1. bare Ru(0001) surface, reaction RuO4 → RuO3* + O* at a full inhibitor layer of thiophene (bound by thiophene → C4H4S*; 2.5 per nm²), cell footprint 1.57 nm²: optB88-vdW//r2SCAN+rVV10 (remark: not checked against measurements; other bonds change too) reaction energy from the separated reactants to the adsorbed products -3.00 eV
2. the reaction Ta(NH)I4* → TaI4* + NH* on N-terminated ε-TaN(10-11): r2SCAN+rVV10//rev-vdW-DF2 (remark: this method puts whole depositions too far uphill) surface reaction energy ΔE, each adsorbate in its own cell -0.16 eV
3. reaction N(CH3)2* + N2H4* → HN(CH3)2* + NH2NH* on Mo/N-terminated β-Mo2N(001): RPBE//rev-vdW-DF2 (remark: not checked against measurements) surface reaction energy ΔE, each adsorbate in its own cell -0.66 eV
4. non-crystalline SiO2 with 4.1 surface OH groups per square nanometer, reaction O-H* + Hf(NMe2)4 → O-Hf(NMe2)3* + HNMe2 (Hf(NMe2)4 = tetrakis(dimethylamido)hafnium) at a full inhibitor layer of butylphosphonic acid (bound by BuPO3H2 + OH* → PC4H10O3* + H2O; 3.4 per nm²), less one molecule per cell,, cell footprint 1.45 nm²: ωB97M-V//r2SCAN+rVV10 (remark: not checked against measurements; one patch of a glass that a learned potential made; the separated products may be too high; the slab has a lower form) reaction energy including product desorption, relative to the separated reactants -1.21 eV